Simulation summary

DFT-r2SCAN run on V_O–H complex with a single H in a-InGaZnO4 (quenched at 3 K/ps) (remark: a learned potential made the glass; not checked against measurements; leaves out levels buried in the valence band; some of its traps are shallow in r2SCAN, and may ionise in a larger cell) finished: site-to-site spread (SD) of the occupied defect Kohn-Sham eigenvalue, charge state -1 = 0.25 eV
HISS run on interstitial H in amorphous Ga-Zn oxide (Ga:Zn = 2:1) (remark: a learned potential made the glass; not checked against measurements; leaves out levels buried in the valence band; some of its traps are shallow in r2SCAN, and may ionise in a larger cell) finished: standard deviation over sites of the filled Kohn-Sham defect level (charge -1, as a hydroxyl beside two trapped electrons) = 0.54 eV
DD-PBE0 run on amorphous indium zinc oxide (In:Zn = 1:5 in atomic ratio) with interstitial hydrogen (remark: a learned potential made the glass; not checked against measurements; leaves out levels buried in the valence band; some of its traps are shallow in r2SCAN, and may ionise in a larger cell) finished: standard deviation over sites of the filled Kohn-Sham defect level (charge -1, as a hydroxyl beside two trapped electrons) = 0.39 eV
DFT-r2SCAN run on oxygen vacancy (V_O) in amorphous indium gallium zinc oxide with In:Ga:Zn = 1:2:1 (remark: a learned potential made the glass; probably too shallow; leaves out levels buried in the valence band) finished: site-to-site spread (SD) of the occupied defect Kohn-Sham eigenvalue, charge state 0 = 0.26 eV
DD-PBE0 run on oxygen vacancy (V_O) in amorphous indium gallium zinc oxide with In:Ga:Zn = 1:4:1 (remark: a learned potential made the glass; may be too deep; leaves out levels buried in the valence band; some of its traps are shallow in r2SCAN, and may ionise in a larger cell) finished: site-to-site spread (SD) of the occupied defect Kohn-Sham eigenvalue, charge state 0 = 0.45 eV
HSE06 (relaxed in HSE06) run on H_O (one H on an O site) in amorphous In-Ga-Zn oxide with In:Ga:Zn = 5:1:3 (remark: a learned potential made the glass; not checked against measurements; leaves out levels buried in the valence band; some of its traps are shallow in r2SCAN, and may ionise in a larger cell) finished: site-to-site spread (SD) of the occupied defect Kohn-Sham eigenvalue, charge state -1 = 0.22 eV
DFT-HSE06 run on oxygen vacancy (V_O) in amorphous indium gallium zinc oxide with In:Ga:Zn = 10:1:1 (remark: a learned potential made the glass; probably too shallow; leaves out levels buried in the valence band; some of its traps are shallow in r2SCAN, and may ionise in a larger cell) finished: site-to-site spread (SD) of the occupied defect Kohn-Sham eigenvalue, charge state 0 = 0.44 eV
HSE06 (relaxed in HSE06) run on an O vacancy holding one H in amorphous In-Zn oxide (In:Zn = 1:3) (remark: a learned potential made the glass; not checked against measurements; leaves out levels buried in the valence band; some of its traps are shallow in r2SCAN, and may ionise in a larger cell) finished: site-to-site spread (SD) of the occupied defect Kohn-Sham eigenvalue, charge state -1 = 0.25 eV
DFT-HSE06 run on oxygen vacancy (V_O) in amorphous indium gallium zinc oxide with In:Ga:Zn = 3:1:2 (remark: a learned potential made the glass; probably too shallow; leaves out levels buried in the valence band; some of its traps are shallow in r2SCAN, and may ionise in a larger cell) finished: site-to-site spread (SD) of the occupied defect Kohn-Sham eigenvalue, charge state 0 = 0.40 eV
DFT-HSE06 run on oxygen vacancy in amorphous Ga–Zn–O (Ga:Zn = 1:1) (remark: a learned potential made the glass; probably too shallow; leaves out levels buried in the valence band) finished: site-to-site spread (SD) of the occupied defect Kohn-Sham eigenvalue, charge state 0 = 0.34 eV
HSE06 (relaxed in HSE06) run on H_i in a-In-Ga-Zn-O (In:Ga:Zn = 1:3:2) (remark: a learned potential made the glass; not checked against measurements; leaves out levels buried in the valence band; some of its traps are shallow in r2SCAN, and may ionise in a larger cell) finished: standard deviation over sites of the filled Kohn-Sham defect level (charge -1, as a hydroxyl beside two trapped electrons) = 0.43 eV
DD-PBE0 run on H_O defect, a single H in place of O, in a-In2O3 (remark: a learned potential made the glass; not checked against measurements; only 7 of 21 sites gave a value; leaves out levels buried in the valence band; some of its traps are shallow in r2SCAN, and may ionise in a larger cell) finished: site-to-site spread (SD) of the occupied defect Kohn-Sham eigenvalue, charge state -1 = 0.34 eV